1. orthorhombic Nb2Cd [Fmmm]: DFT-PBEsol square-wire resistivity ρ (w = 8 nm, T = 300 K) 26.3 μΩ·cm
2. hexagonal SrAg5 [P6/mmm]: DFT-PBEsol square-wire resistivity ρ (w = 8 nm, T = 300 K) 12.5 μΩ·cm
3. tetragonal NbSiAs [P4/nmm]: DFT-PBEsol square-wire resistivity ρ (w = 8 nm, T = 300 K) 81.0 μΩ·cm
4. Hf4TeSe [P-6m2]: DFT-PBEsol square-wire resistivity ρ (w = 8 nm, T = 300 K) 58.7 μΩ·cm
5. rhombohedral Os2Be7Si2B [R3m]: DFT-PBEsol square-wire resistivity ρ (w = 8 nm, T = 300 K) 76.5 μΩ·cm
6. tetragonal NaPd2In [I4/mmm]: DFT-PBEsol square-wire resistivity ρ (w = 8 nm, T = 300 K) 11.0 μΩ·cm
7. tetragonal LiBaPb3 [I4mm]: DFT-PBEsol square-wire resistivity ρ (w = 8 nm, T = 300 K) 36.0 μΩ·cm
8. orthorhombic LuAu [Cmcm]: DFT-PBEsol square-wire resistivity ρ (w = 8 nm, T = 300 K) 29.4 μΩ·cm